Simulation summary

Calculations on Rb3RhH6 (Fm-3m) (-1.6% uniaxial strain along [110]) with HISS+SOC yield a calculated band gap of 5.16 eV.

With r²SCAN, we obtain for tetragonal MoWFe$_{6}$Si$_{4}$ (I4/mmm, No. 139) a density of 9.127 g/cm³, a mean distance to the nearest neighbour of 2.381 Å, a lattice constant a of 3.841 Å, a lattice constant c of 17.94 Å, a mean distance from W to its 12 nearest neighbours of 2.654 Å and a mean distance from Mo to its 12 nearest neighbours of 2.654 Å.

Calculations on CaMo2O5 (P21/m) (+3% biaxial strain in the (100) plane) with GGA-PBEsol (remark: doubtful: it relaxed to a cell whose proportions differ from the given one's by over 8%) yield a calculated band gap of 0.00 eV.

With HSE, we obtain for orthorhombic HfPbGe$_{2}$O$_{8}$ (Cmmm, No. 65) a calculated smallest direct gap of 2.526 eV.

With r²SCAN, we obtain for orthorhombic Co$_{3}$Al$_{2}$Ge (Cmmm, No. 65) a density of states within about 0.2 eV of the Fermi level of 0.315 states/eV per atom, a spin polarisation near the Fermi level of 41.18 % and a largest spin moment on one atom of 0.681 μB.

With MS-PBEl, we obtain for MoAu2Cu (P4mm) (remark: doubtful) a mean Fermi velocity of 4.036 10⁵ m/s.

With HSE, we obtain for monoclinic Na$_{3}$AgBr$_{3}$I (Cm, No. 8) a calculated band gap of 4.11 eV.

Calculations on orthorhombic RbCuO (Cmcm, No. 63) with HSE yield a highest zone-centre vibration of the computed cell of 618.6 cm⁻¹.

With HSE, we obtain for rhombohedral Mg$_{3}$Zr$_{2}$ (R-3m, No. 166) (biaxially strained by +1% in the (0001) plane) a lowest optical phonon at the zone centre (negative if imaginary) of 64.63 cm⁻¹.

With PET-OMat-S (machine-learned potential), we obtain for tetragonal LaCoSn$_{5}$ (P4/mmm, No. 123) a lowest optical phonon at the zone centre (negative if imaginary) of 46.03 cm⁻¹.

Calculations on tetragonal BaTi$_{2}$Ir$_{2}$ (I4/mmm, No. 139) with r²SCAN yield a lowest optical phonon at the zone centre (negative if imaginary) of 91.16 cm⁻¹.

With SOGGA, we obtain for tetragonal NbTa$_{7}$ (P4/mmm, No. 123) a volume of 17.6 Å³ per atom.

Calculations on tetragonal Hf$_{3}$MoN$_{4}$ (I4/mmm, No. 139) with GGA-PBEsol yield a lowest optical phonon at the zone centre (negative if imaginary) of -126.0 cm⁻¹.

Calculations on Cs3Rb2AuSb2 (R-3m) with SevenNet-0+D3(BJ) (machine-learned potential) yield a lowest optical phonon at the zone centre (negative if imaginary) of 28.45 cm⁻¹.

Calculations on tetragonal CsKTl$_{2}$Pb$_{2}$ (P4mm, No. 99) with SevenNet-0 (machine-learned potential) yield an elastic constant C44 of 3.35 GPa, a Poisson's ratio (Hill average) of 0.330, a longitudinal speed of sound in a polycrystal of 1.259 km/s, a transverse speed of sound in a polycrystal of 0.634 km/s and an elastic Debye temperature of 60.24 K.

Calculations on Cs2Sb2SSe3 (P1) with GGA-PBEsol yield a mean electron effective mass of 0.62 electron masses.